Simulation summary

crystal, symmetry, method, n(0), ε_inf, refractive index at a wavelength of 589 nm, Δn(λ → ∞), birefringence Δn at 589 nm, constringence
triclinic C15H18INO, #2, r²SCAN+rVV10 shifted to the HSE06 gap, 1.78, 3.16, 1.82, 0.232, 0.267, 24